The complex formed by a lithium atom occupying a magnesium lattice site and a titanium atom occupying a magnesium lattice site in MgO (charge 0, spin 1/2, about Cs symmetry, nucleus: O with 1 Ti at 1.97 Å, 4 Mg at 2.08 to 2.18 Å and 1 Li at 2.24 Å, 1.97 Å from the atom with the most spin) was studied in DFT-HSE06, where its local p-channel spin population (PAW-sphere projection) equals -0.012 electrons.
Within r2SCAN-D4/SMD//B3LYP-D4, H₂SO₄ attack on a Ga(OH)₂(H₂O)-NHGa(OH)₂(H₂O) cluster representing GaN with Ga–N bond rupture in aqueous medium (extra explicit H2O: 3, etchant: 1 mol/L, preassociated, pathway: metal binds incoming ligand first) (remark: this method missed its lab check; the change with temperature is unreliable; the metal has fewer neighbors than in many solids, so may react far more easily than its film; the metal may hold too few waters; ωB97M-V's barriers on metals are below measured ones; forms with a further bridge, which can be much lower, were left out) is found to have a log10 k (Eyring, per bond, k in s⁻¹, 80 °C, 1 M preassociated etchant) of 0.9 and a log10 k (Eyring, per bond, k in s⁻¹, 160 °C, 1 M preassociated etchant) of 3.3.
an Cr atom dissolved interstitially in amorphous Si₃N₄ (charge state q = +3, lowest-energy site per supercell, averaged over supercells) was studied in DFT-r2SCAN (remark: this method missed its lab check; a learned potential made the glass; the guest binds to a flaw of the glass in some cells), where its separation of the chromium atom from its closest neighbor equals 1.94 angstrom.
Within HSE06 on r2SCAN geometries, an O atom (bonded to 4 In at 2.17 to 2.36 Å) in amorphous oxide of In and Zn in the atomic ratio 2:1 (no defects, quench #8) (remark: such values missed their lab check; a learned potential made the glass) is found to have a ¹⁷O NMR quadrupolar coupling parameter C_Q of 2.01 MHz.
Ga-site Al with added H close to the a-Al₂O₃/a-InGaZnO₄ interface (2.6 Å into the a-InGaZnO₄ from interface 2) was studied in DFT-HSE06 (remark: one site in one model), where its total spin moment in charge state +1 equals 0.00 μB.
Within DD-PBE0 on HSE06 geometries, Fe on Ga's site next to Li on Ga's site in wurtzite GaN (P63mc) (charge +1, spin 3, about Cs symmetry, nucleus: Ga with 4 N at 1.93 to 1.95 Å, 4.54 Å from the atom with the most spin, mean of 2 alike) (remark: may be spin-contaminated) is found to have an e²qQ/h for ⁶⁹Ga of 13.6 MHz and a Voronoi atomic spin population ρ of -0.005 electrons.
An In atom (bonded to 6 O at 2.09 to 2.50 Å) in amorphous oxide of In and Zn in the atomic ratio 5:1 (no defects, quench #6) was studied in HSE06 on r2SCAN geometries (remark: such values missed their lab check, which had only other elements; a learned potential made the glass), where its ¹¹⁵In quadrupolar coupling constant C_Q equals -256 MHz.
An aluminum atom occupying a silicon lattice site in NiSi₂ (Fm3̄m) (chemical potentials bounded by the elemental phases or spontaneous vacancy formation, competing compounds not considered) was studied in RPBE on r2SCAN geometries (remark: not checked against measurements), where its dissolution energy of Al from bulk Al (Ni-rich) equals -1.20 eV and its dissolution energy of Al from bulk Al (Si-rich) equals -0.73 eV.
the aqueous conversion of [Zn(C6H18N4)(H2O)2]²⁺ (octahedral, singlet, ligand bound by 4 amine N) to [Zn(C6H18N4)(H2O)]²⁺ (trigonal bipyramidal, singlet, ligand bound by 4 amine N) (balanced by liquid water; ligand, in any protonation state: triethylenetetramine) was studied in ωB97M-V/SMD//B3LYP-D4 with 12 explicit outer waters and a learned potential's vibrations (remark: not checked against measurements; unsure by about 10 kJ/mol), where its standard-state Gibbs free energy change (25 °C) equals 3.0 kJ mol⁻¹.
an Ir atom dissolved interstitially in amorphous Ta₃N₅ (charge state q = -1, lowest-energy site per supercell, averaged over supercells) was studied in DFT-r2SCAN (remark: a learned potential made the glass; charge or spin leaves the guest in some cells), where its QB(Ir) equals 0.22 e and its net spin moment equals 0.0 μB.
Within RPBE on r2SCAN geometries, a vanadium atom occupying an aluminum lattice site in AuAl₂ (Fm3̄m) (remark: not checked against measurements) is found to have a solution energy of V relative to bulk V and bulk Al of 1.46 eV.
a regular Si-O bond near the o-HfO₂(100)/a-SiO₂ interface (0.6 Å into the amorphous SiO2 from interface 1, total charge 0, reaction: Si-O + H2 → Si-H + H-O) was studied in RPBE (remark: one path at one site in one model; may include a change elsewhere in the stack; not checked against measurements), where its initial-state energy on the reaction path, measured from the bare neutral site and isolated H₂ equals 0.10 eV, its energy at the top of the minimum-energy path relative to the unreacted neutral site and isolated H₂ equals 2.90 eV and its formation energy of the final state from the neutral site and gas-phase H₂ equals 2.31 eV.